Simulation summary

When orthorhombic strontium chromium silicide SrCr3Si (space group Pmma) is calculated with DFT-r2SCAN, the cell volume per atom is 18.9 Å3/atom.

We ran r2SCAN+rVV10 on Sc2Zr3O4N2I4 (space group P-3m1) and found that its density is 5.71 g/cc, its signed distance to the hull of all other phases (positive above) is 76 meV/atom and its atomisation energy per atom is 6.03 eV per atom.